- amorphous InGaZnO4 of low density (5.53 g/cm³), O atom (bonded to 2 In and 1 Zn; 3.04 Å from the defect) (the higher in coupling of 2 such) at an O vacancy holding one H (charge +1; as H on metal; the missing O was bonded to 3 In and 1 Zn; nearest metals In at 1.8 Å, In at 2.5 Å, In at 2.8 Å, In at 2.9 Å and Zn at 3.0 Å): LAK on r²SCAN geometries (remark: such values missed their lab check; a learned potential made the glass) ¹⁷O quadrupole coupling C_Q (eQV_zz/h) 5.32 MHz